Calculated properties

ordered ZrS1.5Se0.5 (space group Pm) | r2SCAN+rVV10 | hole mass (harmonic mean over directions) 0.756 m_e
TiRhAs (space group F-43m) | SCAN | hole mass (harmonic mean over directions) 0.542 m_e
CdZnHg2STe3 (space group Amm2) | rSCAN (remark: doubtful: the gap is so narrow that the bands may be inverted) | hole mass (harmonic mean over directions) 0.069 m_e
CsScS2 (space group C2/c) | PBEsol | hole mass (harmonic mean over directions) 1.451 m_e
GaAl3As2Sb2 (space group Cm) | r²SCAN | hole mass (harmonic mean over directions) 0.189 m_e
HfSn3S3Se5 (space group P3m1) | LDA | hole mass (harmonic mean over directions) 0.585 m_e
Au2CaGeSe2Te2 (space group C2) | rev-vdW-DF2 (remark: doubtful: it relaxed to a cell whose proportions differ from the given one's by over 8%) | hole mass (harmonic mean over directions) 0.503 m_e
KLiZnTe2 (space group P3m1) | r²SCAN | hole mass (harmonic mean over directions) 0.480 m_e
CdAlSbSe (space group R3m) | PBEsol | hole mass (harmonic mean over directions) 0.154 m_e | shear modulus (Hill average) 22.34 GPa | Young's modulus (Hill average) 58.59 GPa | elastic constant C11 86.00 GPa | elastic constant C12 35.65 GPa
Lu3O4Br (space group P4/mmm) | r²SCAN (remark: doubtful) | hole mass (harmonic mean over directions) 1.227 m_e
Ge4S2SeTe (space group Cm) | LDA (remark: doubtful: the gap is so narrow that the bands may be inverted) | hole mass (harmonic mean over directions) 0.075 m_e
HgZn3Te2S2 (space group Cm) | AM05 (remark: doubtful: the gap is so narrow that the bands may be inverted) | hole mass (harmonic mean over directions) 0.188 m_e
Na2CdGeSe4 (space group I-4) | r²SCAN | hole mass (harmonic mean over directions) 0.569 m_e
NaLi2GaI4 (space group I4/mmm) | HLE16 | hole mass (harmonic mean over directions) 0.394 m_e
AgInI4 (space group I-4) | SCAN+rVV10 | hole mass (harmonic mean over directions) 0.849 m_e
SrSiN2 (space group I-42d) | r²SCAN | hole mass (harmonic mean over directions) 1.255 m_e